| Crystal | Space group | System | Functional | Remark | Isotropic ¹⁴N hfcc [MHz] | ¹⁴N anisotropic hyperfine constant b (A∥ = a + 2b) [MHz] | ¹⁴N nuclear quadrupole coupling constant [MHz] | Voronoi spin population of the atom [electrons] |
|---|---|---|---|---|---|---|---|---|
| wurtzite aluminium nitride | P6₃mc, #186 | Y replacing Al complexed with the H interstitial, charge 0, spin 1/2, about Cs symmetry, nucleus: N with 4 Al at 1.89 to 1.93 Å and 1 H at 2.04 Å, 2.04 Å from the atom with the most spin, mean of 2 alike | PBEsol on HSE06 geometries | this charge is never the stable one | 13.6 | 4.42 | 0.30 | 0.085 |